Simulation summary

We ran ωB97M-V//r2SCAN+rVV10 on the reaction Sn(N2H4)* + 4 F* → Sn vacancy + SnF4(N2H4)(g) at a top Sn atom (originally bonded to 6 F) on (001) facet of SnF4 (1.65 nm² cell) (remark: not checked against measurements) and found that its desorption energy of the etching product is 4.58 eV. When the reaction Hf(OH)2* + 2 F* → Hf vacancy + HfF2(OH)2(g) at a top Hf atom (originally bonded to 6 F) on (100) facet of HfF4 (1.52 nm² cell) is calculated with ωB97M-V//r2SCAN+rVV10 (remark: not checked against measurements), the desorption energy of the etching product is 4.21 eV. We ran HSE06-D3(BJ)//r2SCAN+rVV10 on the reaction Zr(OiPr)2* + 2 F* → Zr vacancy + ZrF2(OiPr)2(g) at a top Zr atom (originally bonded to 6 F; already out on the surface, 6.4 Å from its lattice site) on surface-fluorinated monoclinic ZrO2(-111) (F coverage: 18.0 atoms/nm²) (in a rebuilt form of the surface, 1.33 nm² cell) (remark: not checked against measurements; includes a rearrangement of the surface; the last uptake includes an O atom's return to its site; the surface has many rebuilt forms, and lower ones may exist; the surface is metastable, as it has a lower form) and found that its desorption energy of the etching product is 3.40 eV. We ran rev-vdW-DF2//r2SCAN+rVV10 on the reaction Hf(dmae)* + 3 F* → Hf vacancy + HfF3(dmae)(g) (dmae = 2-dimethylaminoethoxide) at a top Hf atom (originally bonded to 6 F) on (100) facet of HfF4 (1.52 nm² cell) (remark: not checked against measurements) and found that its desorption energy of the etching product is 3.45 eV. We ran HSE06-D3(BJ)//r2SCAN+rVV10 on the reaction Mn(NMe2)* + Cl* → Mn vacancy + MnCl(NMe2)(g) at a top Mn atom (originally bonded to 5 Cl) on (10-14) facet of MnCl2 (1.58 nm² cell) (remark: not checked against measurements) and found that its desorption energy of the etching product is 3.32 eV. We ran HSE06-D3(BJ)//r2SCAN+rVV10 on the reaction La(OiPr)3* → La vacancy + La(OiPr)3(g) at a top La atom (originally bonded to 9 F) on (0001) facet of LaF3 (1.33 nm² cell) (remark: not checked against measurements) and found that its desorption energy of the etching product is 6.75 eV. We ran r2SCAN+rVV10 on the reaction Hf(SCH3)3* + Cl* → Hf vacancy + HfCl(SCH3)3(g) at a top Hf atom (originally bonded to 4 O and 3 Cl) on HfO2(-111) (monoclinic, chlorinated surface, 9.2 Cl/nm²) (1.31 nm² cell) (remark: not checked against measurements; includes the strain of a crowded layer; may include a rearrangement of the surface) and found that its desorption energy of the etching product is 2.79 eV. When the reaction Zr(tfac)2* + 2 F* → ZrF2(tfac)2(g) (tfac = trifluoroacetylacetonate) at the added Zr atom (originally bonded to 6 F) on β-ZrF4(100) with one added ZrF4 unit (1.54 nm² cell) is calculated with rev-vdW-DF2//r2SCAN+rVV10 (remark: not checked against measurements), the desorption energy of the etching product is 2.00 eV.